DFT results

formula, symmetry, theory, intensity reflection coefficient at 450 nm [%], intensity reflection coefficient at 550 nm [%], intensity reflection coefficient at 633 nm [%], intensity reflection coefficient at 650 nm [%]
Sr2Ni3PdSn4, P-4m2, r2SCAN, 43, 50, 59, 60
Ta2NiTe6, C2/m, r²SCAN+rVV10, 37, 38, 42, 42
TiRhAl, P63/mmc, r2SCAN, 55, 61, 61, 61
CaNiZn2, Cmcm, r2SCAN, 56, 61, 63, 64
La2RhCu3Sn4, P-4m2, r2SCAN, 44, 54, 56, 56
TaIr, P21/m, r2SCAN, 50, 51, 52, 53
MgRhCuAg, F-43m, r2SCAN, 51, 53, 61, 62
MgRh4Zn2Si, P4/mmm, r2SCAN, 50, 53, 50, 50
Y3Sn5Bi2, Cmmm, r²SCAN+rVV10, 64, 64, 65, 66
La2Pt3GaAl4, P-4m2, r2SCAN, 51, 52, 62, 64
In3Te2Se2, C2/m, r²SCAN+rVV10, 42, 32, 33, 33
ZrNiGa2, Cmcm, r2SCAN, 46, 50, 51, 53
Zr2Cu2Ga3, Cmcm, r2SCAN, 47, 51, 55, 55
Ca3Pd2Zn3, Cmcm, r2SCAN, 60, 65, 66, 66
CaPdGa2Al, Imm2, r2SCAN, 48, 66, 66, 65
Hf4RhGa3, Pmm2, r2SCAN, 46, 48, 54, 55
Y3AlN2, P63/mmc, r2SCAN, 30, 37, 51, 52
Ti3Ru4Al, R-3m, r2SCAN, 60, 58, 58, 57
D019 MoCo3, -, r2SCAN, 69, 66, 66, 66
ordered Sr0.5Ca1.5Pd, C2/m, r²SCAN+rVV10, 39, 59, 64, 64
Mn2RhN, R3m, r2SCAN, 52, 54, 59, 60
Mg3Pd4Ga, I4/mmm, r2SCAN, 43, 57, 69, 71
Zr3NiSb7, Pnma, r2SCAN, 54, 53, 55, 55
MnGeAsO, P4/nmm, r²SCAN+rVV10, 34, 34, 32, 32